Simulation summary

surface reaction C5H5* + O* → cyclo[CCHCHCHCH]* + OH* over Ru(0001) by rev-vdW-DF2 => C-H distance in the transition state (breaking bond) 1.55 Å, H-O distance in the transition state (forming bond) 1.18 Å, magnitude of the transition state's imaginary frequency (rigid slab) 1293 cm-1, net Bader charge on the adsorbate in the transition state -1.11 e, zero-point correction to the forward barrier -0.16 eV